We ran rev-vdW-DF2 on the reaction Ta(CH3O)5(g) + 2 SiH4(g) → TaSi2(s) + 5 CO(g) + 23/2 H2(g) (remark: this method missed its lab check, putting depositions too far uphill) and found that its ZPE-uncorrected reaction energy (electronic energies only) is 9.96 eV, its Gibbs free energy of reaction at 200 °C and 1 bar partial pressure of each gas is -0.08 eV, its Gibbs free energy of reaction at 300 °C and 1 bar partial pressure of each gas is -1.76 eV and its Gibbs free energy of reaction at 400 °C and 1 bar partial pressure of each gas is -3.46 eV.